triclinic MoTiW2Si8 (#2) by rVV10 (remark: doubtful: it includes the strain energy of another functional's geometry) => mixing energy relative to WMoSi4 and WTiSi4 in the C2/m structure -2.535 meV atom⁻¹